With transition-state theory on RPBE, we obtain for a single O adatom on Ni(100) (remark: the same calculation in r2SCAN+rVV10 missed its lab check on barriers) a single-path hopping rate in the most favourable direction at 25 °C of 760 s⁻¹, a single-path hopping rate in the most favourable direction at 100 °C of 69000 s⁻¹, a single-path hopping rate in the most favourable direction at 250 °C of 1.2e+07 s⁻¹ and a single-path hopping rate in the most favourable direction at 400 °C of 2e+08 s⁻¹. With transition-state theory on r2SCAN+rVV10 with PBEsol's prefactor, we obtain for a single Na adatom on Pd(111) (remark: this method missed its lab check on barriers; the slab's magnetism may be an artefact; only a scale, as the barrier is under 3 kT) a single-path hopping rate in the most favourable direction at 25 °C of 5.9e+11 s⁻¹, a single-path hopping rate in the most favourable direction at 100 °C of 6.9e+11 s⁻¹, a single-path hopping rate in the most favourable direction at 250 °C of 8.3e+11 s⁻¹ and a single-path hopping rate in the most favourable direction at 400 °C of 9.1e+11 s⁻¹. Calculations on a single Ta adatom on bare ZrN(100) with transition-state theory on r2SCAN+rVV10 (remark: this method missed its lab check on barriers; a lower route may have been missed; the program warned about an electronic state) yield a single-path hopping rate in the most favourable direction at 25 °C of 3.9e-12 s⁻¹, a single-path hopping rate in the most favourable direction at 100 °C of 2.3e-07 s⁻¹, a single-path hopping rate in the most favourable direction at 250 °C of 0.063 s⁻¹ and a single-path hopping rate in the most favourable direction at 400 °C of 64 s⁻¹. With transition-state theory on r2SCAN+rVV10 with PBEsol's prefactor, we obtain for a lone Zr ad-atom on Rh(110) (remark: this method missed its lab check on barriers; the adatom is metastable, as it's lower once it enters or rearranges the surface; the slab's magnetism may be an artefact) a single-path hopping rate in the most favourable direction at 25 °C of 1e+09 s⁻¹, a single-path hopping rate in the most favourable direction at 100 °C of 4.3e+09 s⁻¹, a single-path hopping rate in the most favourable direction at 250 °C of 2.3e+10 s⁻¹ and a single-path hopping rate in the most favourable direction at 400 °C of 5.7e+10 s⁻¹. With transition-state theory on r2SCAN+rVV10, we obtain for a lone Ge ad-atom on W(100) (remark: this method missed its lab check on barriers; the slab's magnetism may be an artefact) a single-path hopping rate in the most favourable direction at 25 °C of 1.3e-17 s⁻¹, a single-path hopping rate in the most favourable direction at 100 °C of 1.1e-11 s⁻¹, a single-path hopping rate in the most favourable direction at 250 °C of 7.2e-05 s⁻¹ and a single-path hopping rate in the most favourable direction at 400 °C of 0.42 s⁻¹. With transition-state theory on PBEsol, we obtain for a single W adatom on the Cu_0.75Ru_0.25 top layer of Cu(111) (remark: not checked against measurements; the adatom is metastable, as it's lower once it enters or rearranges the surface; the added element's arrangement is assumed; the prefactor is assumed, and may be tenfold off) a single-path hopping rate in the most favourable direction at 25 °C of 510000 s⁻¹, a single-path hopping rate in the most favourable direction at 100 °C of 1.7e+07 s⁻¹, a single-path hopping rate in the most favourable direction at 250 °C of 1e+09 s⁻¹ and a single-path hopping rate in the most favourable direction at 400 °C of 1e+10 s⁻¹. Calculations on one gallium atom adsorbed on a 1T-phase HfS$_2$ monolayer with transition-state theory on r2SCAN+rVV10 (remark: this method missed its lab check on barriers; may depend on the cell and k-mesh; only a scale, as the barrier is under 3 kT) yield a single-path hopping rate in the most favourable direction at 250 °C of 1e+11 s⁻¹ and a single-path hopping rate in the most favourable direction at 400 °C of 1.9e+11 s⁻¹. With transition-state theory on RPBE with r2SCAN+rVV10's prefactor, we obtain for a single Au adatom on Mo(110) under 1.5% of biaxial tension (remark: not checked against measurements) a single-path hopping rate in the most favourable direction at 25 °C of 1.2e+09 s⁻¹, a single-path hopping rate in the most favourable direction at 100 °C of 4.5e+09 s⁻¹ and a single-path hopping rate in the most favourable direction at 250 °C of 2e+10 s⁻¹. With transition-state theory on r2SCAN+rVV10, we obtain for a single titanium adatom on aluminum (111) subjected to 1.5% in-plane biaxial compression (remark: not checked against measurements) a single-path hopping rate in the most favourable direction at 25 °C of 1.5e+10 s⁻¹ and a single-path hopping rate in the most favourable direction at 100 °C of 4.2e+10 s⁻¹. With transition-state theory on rev-vdW-DF2 with r2SCAN+rVV10's prefactor, we obtain for an isolated Ni adatom on the bare TiC(100) surface (remark: the same calculation in r2SCAN+rVV10 missed its lab check on barriers; only a scale, as the barrier is under 3 kT) a single-path hopping rate in the most favourable direction at 250 °C of 4.4e+11 s⁻¹ and a single-path hopping rate in the most favourable direction at 400 °C of 7.3e+11 s⁻¹. With transition-state theory on HSE06//r2SCAN+rVV10 with r2SCAN+rVV10's prefactor, we obtain for Al_1 on monolayer MoTe$_2$ (remark: the same calculation in r2SCAN+rVV10 missed its lab check on barriers) a single-path hopping rate in the most favourable direction at 25 °C of 1.3e+08 s⁻¹, a single-path hopping rate in the most favourable direction at 100 °C of 1.1e+09 s⁻¹, a single-path hopping rate in the most favourable direction at 250 °C of 1.3e+10 s⁻¹ and a single-path hopping rate in the most favourable direction at 400 °C of 5e+10 s⁻¹. Calculations on a single Cu adatom on Ag(111) under 3% of biaxial tension with transition-state theory on RPBE with r2SCAN+rVV10's prefactor (remark: not checked against measurements; only a scale, as the barrier is under 3 kT) yield a single-path hopping rate in the most favourable direction at 25 °C of 1.3e+11 s⁻¹, a single-path hopping rate in the most favourable direction at 100 °C of 2.3e+11 s⁻¹, a single-path hopping rate in the most favourable direction at 250 °C of 4.3e+11 s⁻¹ and a single-path hopping rate in the most favourable direction at 400 °C of 6.2e+11 s⁻¹. Calculations on a lone Ir ad-atom on Au(100) with transition-state theory on PBEsol with r2SCAN+rVV10's prefactor (remark: the same calculation in r2SCAN+rVV10 missed its lab check on barriers; the adatom is metastable, as it's lower once it enters or rearranges the surface; functionals disagree on its spin) yield a single-path hopping rate in the most favourable direction at 25 °C of 2.2e-16 s⁻¹, a single-path hopping rate in the most favourable direction at 100 °C of 1e-10 s⁻¹, a single-path hopping rate in the most favourable direction at 250 °C of 0.00029 s⁻¹ and a single-path hopping rate in the most favourable direction at 400 °C of 1.1 s⁻¹. With transition-state theory on PBEsol with r2SCAN+rVV10's prefactor, we obtain for a single S adatom on Mg(0001) (remark: the same calculation in r2SCAN+rVV10 missed its lab check on barriers) a single-path hopping rate in the most favourable direction at 25 °C of 3.5e+08 s⁻¹, a single-path hopping rate in the most favourable direction at 100 °C of 2.4e+09 s⁻¹, a single-path hopping rate in the most favourable direction at 250 °C of 2.2e+10 s⁻¹ and a single-path hopping rate in the most favourable direction at 400 °C of 7.5e+10 s⁻¹. With transition-state theory on PBEsol, we obtain for a lone Ir ad-atom on Zn(0001) (remark: the same calculation in r2SCAN+rVV10 missed its lab check on barriers; the adatom is metastable, as it's lower once it enters or rearranges the surface; the adatom is partly embedded, or the surface buckles under it; the prefactor is assumed, and may be tenfold off) a single-path hopping rate in the most favourable direction at 25 °C of 31 s⁻¹, a single-path hopping rate in the most favourable direction at 100 °C of 7200 s⁻¹, a single-path hopping rate in the most favourable direction at 250 °C of 3.9e+06 s⁻¹ and a single-path hopping rate in the most favourable direction at 400 °C of 1.4e+08 s⁻¹. Calculations on an adsorbed V monomer on clean θ-TaN(0001) (Ta-terminated) with transition-state theory on RPBE with rev-vdW-DF2's prefactor (remark: the same calculation in r2SCAN+rVV10 missed its lab check on barriers) yield a single-path hopping rate in the most favourable direction at 25 °C of 1.6e+10 s⁻¹ and a single-path hopping rate in the most favourable direction at 100 °C of 4.3e+10 s⁻¹. With transition-state theory on r2SCAN+rVV10, we obtain for a single Pb atom adsorbed on Si(111) with a monolayer of Cl (one atop each top-layer Si atom) (remark: this method missed its lab check on barriers; may depend on the cell and k-mesh) a single-path hopping rate in the most favourable direction at 25 °C of 1.6e+07 s⁻¹, a single-path hopping rate in the most favourable direction at 100 °C of 1.8e+08 s⁻¹, a single-path hopping rate in the most favourable direction at 250 °C of 2.7e+09 s⁻¹ and a single-path hopping rate in the most favourable direction at 400 °C of 1.2e+10 s⁻¹. With transition-state theory on PBEsol, we obtain for a lone Si ad-atom on Ru(10$\bar{1}$0) (remark: the same calculation in r2SCAN+rVV10 missed its lab check on barriers) a single-path hopping rate in the most favourable direction at 25 °C of 820 s⁻¹, a single-path hopping rate in the most favourable direction at 100 °C of 82000 s⁻¹, a single-path hopping rate in the most favourable direction at 250 °C of 1.6e+07 s⁻¹ and a single-path hopping rate in the most favourable direction at 400 °C of 2.9e+08 s⁻¹. Calculations on a single gold adatom on titanium (0001) subjected to 1.5% in-plane biaxial compression with transition-state theory on RPBE with PBEsol's prefactor (remark: not checked against measurements) yield a single-path hopping rate in the most favourable direction at 25 °C of 6.1e+10 s⁻¹. Calculations on an isolated Pd adatom on fully H-terminated diamond(111), one H per top C atom with transition-state theory on rev-vdW-DF2 with r2SCAN+rVV10's prefactor (remark: the same calculation in r2SCAN+rVV10 missed its lab check on barriers; only a scale, as the barrier is under 3 kT) yield a single-path hopping rate in the most favourable direction at 25 °C of 1.8e+11 s⁻¹, a single-path hopping rate in the most favourable direction at 100 °C of 2.5e+11 s⁻¹, a single-path hopping rate in the most favourable direction at 250 °C of 3.7e+11 s⁻¹ and a single-path hopping rate in the most favourable direction at 400 °C of 4.6e+11 s⁻¹. Calculations on a single Cu adatom on monolayer WSe$_2$ under 1.5% of biaxial tension with transition-state theory on rev-vdW-DF2 with r2SCAN+rVV10's prefactor (remark: the same calculation in r2SCAN+rVV10 missed its lab check on barriers) yield a single-path hopping rate in the most favourable direction at 25 °C of 1.1e+10 s⁻¹, a single-path hopping rate in the most favourable direction at 100 °C of 3.8e+10 s⁻¹ and a single-path hopping rate in the most favourable direction at 250 °C of 1.6e+11 s⁻¹. With transition-state theory on rev-vdW-DF2 with r2SCAN+rVV10's prefactor, we obtain for a single Pd adatom on bare NiAl(110) (remark: the same calculation in r2SCAN+rVV10 missed its lab check on barriers) a single-path hopping rate in the most favourable direction at 25 °C of 3.7e+06 s⁻¹, a single-path hopping rate in the most favourable direction at 100 °C of 5.3e+07 s⁻¹, a single-path hopping rate in the most favourable direction at 250 °C of 1.1e+09 s⁻¹ and a single-path hopping rate in the most favourable direction at 400 °C of 6e+09 s⁻¹. Calculations on a single Re adatom on bare GaN(10-10) with transition-state theory on r2SCAN+rVV10 (remark: this method missed its lab check on barriers; a lower site may have been missed; the adatom is metastable, as it's lower once it enters or rearranges the surface; assumes that the spin changes freely along the path) yield a single-path hopping rate in the most favourable direction at 25 °C of 43 s⁻¹, a single-path hopping rate in the most favourable direction at 100 °C of 7800 s⁻¹, a single-path hopping rate in the most favourable direction at 250 °C of 2.9e+06 s⁻¹ and a single-path hopping rate in the most favourable direction at 400 °C of 7.7e+07 s⁻¹. With transition-state theory on RPBE, we obtain for a single Co adatom on a pseudomorphic Ni bilayer on Co(0001) (remark: not checked against measurements; the added element's arrangement is assumed) a single-path hopping rate in the most favourable direction at 25 °C of 6.6e+10 s⁻¹. Calculations on a single W adatom on the Ta_0.75Pd_0.25 top layer of Ta(110) with transition-state theory on PBEsol with r2SCAN+rVV10's prefactor (remark: not checked against measurements; the added element's arrangement is assumed) yield a single-path hopping rate in the most favourable direction at 25 °C of 9.6e-11 s⁻¹, a single-path hopping rate in the most favourable direction at 100 °C of 3.3e-06 s⁻¹, a single-path hopping rate in the most favourable direction at 250 °C of 0.50 s⁻¹ and a single-path hopping rate in the most favourable direction at 400 °C of 370 s⁻¹. Calculations on one zinc atom adsorbed on a 1T-phase SnS$_2$ monolayer with transition-state theory on r2SCAN+rVV10 (remark: this method missed its lab check on barriers; may depend on the cell and k-mesh) yield a single-path hopping rate in the most favourable direction at 25 °C of 7.3e-06 s⁻¹, a single-path hopping rate in the most favourable direction at 100 °C of 0.029 s⁻¹, a single-path hopping rate in the most favourable direction at 250 °C of 370 s⁻¹ and a single-path hopping rate in the most favourable direction at 400 °C of 69000 s⁻¹. With transition-state theory on r2SCAN+rVV10, we obtain for a single N adatom on bare NiSi(010), in the setting Pnma, whose b is the shortest axis (remark: this method missed its lab check on barriers; probably depends on the cell's size; the thin slab distorts; the surface is metastable, as it has a lower form) a single-path hopping rate in the most favourable direction at 25 °C of 5.1e-18 s⁻¹, a single-path hopping rate in the most favourable direction at 100 °C of 6.4e-12 s⁻¹, a single-path hopping rate in the most favourable direction at 250 °C of 5.8e-05 s⁻¹ and a single-path hopping rate in the most favourable direction at 400 °C of 0.43 s⁻¹. With transition-state theory on rev-vdW-DF2 with r2SCAN+rVV10's prefactor, we obtain for Nb_1 on monolayer MoSe$_2$ (remark: the same calculation in r2SCAN+rVV10 missed its lab check on barriers; a closer site of lower spin may have been missed) a single-path hopping rate in the most favourable direction at 25 °C of 57 s⁻¹, a single-path hopping rate in the most favourable direction at 100 °C of 9600 s⁻¹, a single-path hopping rate in the most favourable direction at 250 °C of 3.3e+06 s⁻¹ and a single-path hopping rate in the most favourable direction at 400 °C of 8.5e+07 s⁻¹. Calculations on a single Ti adatom on monolayer WS$_2$ under 3% of biaxial tension with transition-state theory on rev-vdW-DF2 with r2SCAN+rVV10's prefactor (remark: the same calculation in r2SCAN+rVV10 missed its lab check on barriers; a closer site of lower spin may have been missed) yield a single-path hopping rate in the most favourable direction at 25 °C of 4200 s⁻¹, a single-path hopping rate in the most favourable direction at 100 °C of 290000 s⁻¹, a single-path hopping rate in the most favourable direction at 250 °C of 3.5e+07 s⁻¹ and a single-path hopping rate in the most favourable direction at 400 °C of 5.1e+08 s⁻¹. Calculations on a lone Ag ad-atom on Ir(100) with transition-state theory on r2SCAN+rVV10 (remark: this method missed its lab check on barriers) yield a single-path hopping rate in the most favourable direction at 25 °C of 8600 s⁻¹, a single-path hopping rate in the most favourable direction at 100 °C of 420000 s⁻¹, a single-path hopping rate in the most favourable direction at 250 °C of 3.6e+07 s⁻¹ and a single-path hopping rate in the most favourable direction at 400 °C of 4.3e+08 s⁻¹.